Calculated properties

Compound, Space group, Case, Theory, Result
ordered Mg0.25Zn0.75S, #121, "point defect Al_Mg, at the allowed chemical potentials that minimize its formation energy", r²SCAN with HSE06 band edges, formation energy in the +1 charge state with the Fermi level at the valence band maximum -2.28 eV; formation energy in the 0 charge state with the Fermi level at the valence band maximum 1.29 eV; formation energy in the -1 charge state with the Fermi level at the valence band maximum 5.17 eV
Cu2CdGeSe2S2, #42, "point defect N_Se, at the allowed chemical potentials that minimize its formation energy", r²SCAN with HSE06 band edges, formation energy in the 0 charge state with the Fermi level at the valence band maximum 3.18 eV; formation energy in the -1 charge state with the Fermi level at the valence band maximum 3.26 eV